Simulation summary

Q: What does r2SCAN+rVV10 give for SiAlON glass (25.7 at.% Si, 15.1 at.% Al, 29.6 at.% O and 29.6 at.% N) (remark: a learned potential made the glass)?
A: The density is 2.924 g/cm³, the Young's modulus is 175 GPa, the mean coordination of the cations is 4.09, the mean bond length is 1.752 Å and the formation energy is -2.04 eV/atom.

Task: estimate the r2SCAN+rVV10 result for amorphous La55Si29Hf16 oxide (remark: a learned potential made the glass).
Answer: density 5.785 g/cm³, Young's modulus 90.0 GPa, mean coordination of the cations 5.98, mean bond length 2.263 Å and formation energy -3.57 eV/atom

Task: estimate the r2SCAN+rVV10 result for S-Si-Ge-Sb glass (24 at.% Si, 15 at.% Ge and 10 at.% Sb, balance S) (remark: a learned potential made the glass).
Answer: density 2.772 g/cm³, Young's modulus 18.5 GPa, mean coordination 2.87, mean bond length 2.298 Å and formation energy -0.385 eV/atom

Task: estimate the r2SCAN meta-GGA result for amorphous Co89B6Nb5 (remark: a learned potential made the glass).
Answer: density 8.762 g/cm³, mean coordination 12.4, mean bond length 2.495 Å and formation energy 0.0886 eV/atom

Task: estimate the r2SCAN+rVV10 result for Ge-S-Se glass (32 at.% S and 28 at.% Se, balance Ge) (remark: a learned potential made the glass).
Answer: density 3.851 g/cm³, Young's modulus 24.6 GPa, mean coordination 2.75, mean bond length 2.339 Å and formation energy -0.214 eV/atom

Task: estimate the r2SCAN+rVV10 result for tantalum silicon titanium oxide glass (Si/(Ta+Si+Ti) = 0.21, Ti/(Ta+Si+Ti) = 0.07) (remark: a learned potential made the glass).
Answer: density 6.050 g/cm³, Young's modulus 83.6 GPa, mean coordination of the cations 5.12, mean bond length 1.888 Å and formation energy -3.02 eV/atom

Q: What does r2SCAN+rVV10 give for amorphous Ge16Se55S18Te11 (remark: a learned potential made the glass)?
A: The density is 4.064 g/cm³, the Young's modulus is 14.0 GPa, the mean coordination is 2.33, the mean bond length is 2.369 Å and the formation energy is -0.0616 eV/atom.

Task: estimate the r2SCAN+rVV10 result for amorphous Hf55Al45 oxynitride with 12% N (remark: a learned potential made the glass).
Answer: density 7.168 g/cm³, Young's modulus 147 GPa, mean coordination of the cations 5.39, mean bond length 1.999 Å and formation energy -3.24 eV/atom

Task: estimate the r2SCAN+rVV10 result for Zr-Ti-O glass (cation ratio Zr:Ti = 65:35) (remark: a learned potential made the glass).
Answer: density 4.975 g/cm³, Young's modulus 135 GPa, mean coordination of the cations 6.33, mean bond length 2.073 Å and formation energy -3.54 eV/atom

Q: What does r2SCAN+rVV10 give for titanium yttrium zirconium silicon oxide glass (Y/(Ti+Y+Zr+Si) = 0.29, Zr/(Ti+Y+Zr+Si) = 0.25, Si/(Ti+Y+Zr+Si) = 0.17) (remark: a learned potential made the glass)?
A: The density is 4.502 g/cm³, the Young's modulus is 117 GPa, the mean coordination of the cations is 5.91, the mean bond length is 2.093 Å and the formation energy is -3.51 eV/atom.

Task: estimate the r2SCAN meta-GGA result for Ti-Zr-W-B glass (26 at.% Zr, 24 at.% W and 18 at.% B, balance Ti) (remark: a learned potential made the glass).
Answer: density 8.553 g/cm³, mean coordination 11.9, mean bond length 2.855 Å and formation energy -0.0120 eV/atom

Q: What does r2SCAN+rVV10 give for amorphous Sb23Ge16Se61 (remark: a learned potential made the glass)?
A: The density is 4.723 g/cm³, the Young's modulus is 18.4 GPa, the mean coordination is 2.60, the mean bond length is 2.521 Å and the formation energy is -0.194 eV/atom.